Calculated properties

| formula | symmetry | method | remark | energy of mixing from CdO and ZnO in the Fm-3m structure [meV/atom] |
|---|---|---|---|---|
| ZnCd3O4 | Pm-3m | DFT (PBEsol) | doubtful: the cell and its end members may not have kept one structure | 69.78 |